Calculated properties

We ran r²SCAN+rVV10 on BaAsS3 [No. 14] (absolute temperature 600 K) and found that its cubic-to-harmonic force ratio in percent at classical thermal displacements is 25, its percent of heat-carrying phonon scattering due to four-phonon processes is 16 and its off-diagonal contribution to lattice thermal conductivity in percent is 22. We ran r²SCAN on Sr3Mg3In8 intermetallic [No. 71] and found that its superconducting energy gap is 0.018 meV, its London length λL is 64 nm, its coherence length is 5400 nm, its phonon-enhanced Sommerfeld coefficient is 15 mJ/(K² mol of formula units), its density of states at the Fermi level for both spins is 0.33 per eV per atom and its plasma energy ħω_p is 3.6 eV. When CoCr2SeS3 [Imm2] is calculated with r²SCAN, the 1D u_rms(Co) at 298 K is 0.081 angstrom, the 1D u_rms(Cr) at 298 K is 0.074 angstrom, the 1D u_rms(Se) at 298 K is 0.077 angstrom and the 1D u_rms(S) at 298 K is 0.078 angstrom. When free holes in KCuThS3 (potassium copper thorium sulfide) [No. 63] is calculated with r²SCAN with spin–orbit coupling, the Seebeck coefficient at 300 K and a carrier concentration of 1e+18 cm⁻³ is 644 μV/K, the Seebeck coefficient at 300 K and a carrier concentration of 1e+19 cm⁻³ is 446 μV/K, the Seebeck coefficient at 300 K and a carrier concentration of 1e+20 cm⁻³ is 255 μV/K and the Seebeck coefficient at 300 K and a carrier concentration of 1e+21 cm⁻³ is 108 μV/K. We ran r²SCAN on K2Ce(PO4)2 [No. 141] (remark: has imaginary modes) and found that its electronic dielectric constant is 3.27, its RI is 1.81, its Δn is 0.045, its below-gap reflectance is 0.083, its clamped-ion polarisability is 21.4 Å³ per formula unit and its highest polar LO phonon frequency is 1122 cm^-1. When conduction-band electrons in perovskite lanthanum tungsten nitride is calculated with HSE06 with spin–orbit coupling, the Seebeck coefficient at 300 K and a carrier concentration of 1e+18 cm⁻³ is -623 μV/K, the Seebeck coefficient at 300 K and a carrier concentration of 1e+19 cm⁻³ is -424 μV/K, the Seebeck coefficient at 300 K and a carrier concentration of 1e+20 cm⁻³ is -227 μV/K and the Seebeck coefficient at 300 K and a carrier concentration of 1e+21 cm⁻³ is -64 μV/K. We ran HSE06 with spin–orbit coupling on conduction-band electrons in ilmenite-type zinc metagermanate [No. 148] and found that its largest ratio of power factor to scattering time at 300 K is 2.2 ×10¹⁰ W/(m K² s), its largest ratio of power factor to scattering time at 600 K is 6.0 ×10¹⁰ W/(m K² s) and its largest ratio of power factor to scattering time at 900 K is 11 ×10¹⁰ W/(m K² s). When CdGa4As4S [No. 160] (absolute temperature 300 K) is calculated with r²SCAN, the lattice component of thermal conductivity (κl) is 16 W m⁻¹ K⁻¹, the κ_lat without phonon-isotope scattering is 16 W m⁻¹ K⁻¹, the lattice thermal conductivity of a polycrystal with 100 nm grains is 7.6 W m⁻¹ K⁻¹, the thermal diffusivity α (lattice only) is 9.7 mm²/s, the CV per unit volume is 1.66 MJ/(m³ K) and the anharmonic linewidth/frequency (heat-capacity-weighted, %) is 0.70.